* Li2GeO3 (space group Cmc21): revPBE (remark: the highest polar mode's) zone-center transverse-optic mode frequency ωTO 753 cm⁻¹
* NaCl-type YbS: rVV10 zone-center transverse-optic mode frequency ωTO 217 cm⁻¹ [expt.: zone-centre TO phonon 199 cm⁻¹ (IR)]
* rock-salt MnO (space group Fm-3m): r²SCAN+U zone-center transverse-optic mode frequency ωTO 256 cm⁻¹ [expt.: zone-centre TO phonon 262 cm⁻¹ (infrared reflectivity oscillator fit)]
* B1 NbC: PBE+D3 zone-center transverse-optic mode frequency ωTO 542 cm⁻¹ [expt.: zone-centre TO phonon 17 THz, or 567 cm⁻¹ (zone-centre optical mode, TO and LO not distinguished)]